Calculated properties

Compound, Case, Theory, Remark, Result
Si(001) with an overlayer of Si₃N₄, Si atom (bonded to 4 N at 1.69 to 1.79 Å; 2.8 Å from the defect's centre; 3.1 Å into the amorphous Si3N4 from the interface) at interstitial H (charge +1; 4.2 Å into the amorphous Si3N4 from the interface) in a stack, PBEsol ΔSCF on HSE06 geometries, atoms' shifts narrowly missed their lab check; one small model of the interface; the frozen core made Si's shifts 12% too large in test molecules; includes this model's interface dipole, "Si 2p BE shift (zero at the mean line inside defect-free Si) 2.57 eV; Si 2p ΔBE (initial-state part, ref. mean BE inside the Si without the defect) 1.29 eV; Si 2p final-state shift, referenced to the mean peak position in the interior of the pristine Si 1.28 eV"
4H-silicon carbide, "Fᵢ–Si_C complex, 4H polytype, charge +3, on the C site with 4 Si at 1.89 Å, atom: Si with 1 F at 1.72 Å, 1 C at 1.97 Å and 3 Si at 2.17 to 2.56 Å, part of the defect", r²SCAN ΔSCF, such values missed their lab check; the frozen core may make Si's shifts 10 to 20% too large, Si 2p XPS chemical shift vs. the mean of all silicon sites in the defect-free crystal 1.50 eV; initial-state contribution to the Si 2p core-level shift relative to the average over Si sites in the perfect crystal 1.72 eV; core-hole screening component of the Si 2p XPS chemical shift with respect to the mean over silicon sites in the defect-free crystal -0.22 eV
4H-SiC slab with SiO₂-covered polar surfaces, Si atom (bonded to 3 C at 1.86 to 1.97 Å; 1.9 Å from the defect's centre; 6.4 Å into the 4H-SiC from the interface at the C face (000-1) of 4H-SiC) at a C vacancy (charge 0; 6.4 Å into the 4H-SiC from the interface at the Si face (0001) of 4H-SiC) in a stack, HSE06 ΔSCF, atoms' shifts narrowly missed their lab check; one small model of the interface; the frozen core made Si's shifts 12% too large in test molecules, Si 2p binding energy shift with respect to the average in the interior of defect-free 4H-SiC -0.43 eV
nitrided SiO₂/Si(001), "Si atom (bonded to 1 N at 1.75 Å, 1 S at 2.16 Å and 2 Si at 2.34 to 2.36 Å; bonded to the added S; 1.2 Å into the Si from the interface) at a regular Si-Si bond with added S (charge 0; 0.9 Å into the Si from the interface) in a stack", HSE06 ΔSCF, atoms' shifts narrowly missed their lab check; one small model of the interface; the frozen core made Si's shifts 12% too large in test molecules, Si 2p BE shift vs. the same atom without the defect 0.38 eV
Si4O5N2 on Si(001), "Si atom (bonded to 1 H at 1.48 Å, 1 N at 1.71 Å and 2 Si at 2.32 to 2.33 Å; bonded to the added H; 1.3 Å into the Si from the interface) at interstitial H (charge +1; 0.1 Å into the Si from the interface) in a stack", HSE06 ΔSCF, atoms' shifts narrowly missed their lab check; one small model of the interface; includes a wider rearrangement of the stack; atoms move off their sites; the frozen core made Si's shifts 12% too large in test molecules, Si 2p BE shift vs. the same atom without the defect -0.63 eV
SiO₂/Si₃N₄, "Si atom (bonded to 1 O at 1.71 Å, 3 N at 1.75 to 1.81 Å and 1 Se at 2.44 Å; bonded to the added Se; 2.0 Å into the amorphous Si3N4 from the interface) at an N dangling bond (backed by two Si) with Se in place of the N (charge -2; 3.7 Å into the amorphous Si3N4 from the interface) in a stack", HSE06 ΔSCF, atoms' shifts narrowly missed their lab check; one small model of the interface; atoms move off their sites; the frozen core made Si's shifts 12% too large in test molecules, ΔBE(Si 2p) vs. the interior mean of defect-free amorphous Si₃N₄ -1.54 eV